Crystal, Space group, Case, Theory, Remark, Result
interstitial H in an Mo(110)-electroded amorphous SiO₂ stack with an areal O excess of 1.8 nm⁻², -, "3.8 Å inside the electrode from interface 1, 8.9×10¹³ per cm²", DFT-PBEsol, one site in one model, Bader charge of the H atom -0.49 e
tetragonal lead titanate, P4mm, interstitial H, DFT-r2SCAN, -, Bader charge of the H atom (defect charge +1) 0.55 e; Bader charge of the H atom (defect charge -1) -0.38 e